Computed values

- Ti2Ag3 (I4/mmm, tetragonal), at 10 GPa: HSEsol V/N 15.6 A^3/atom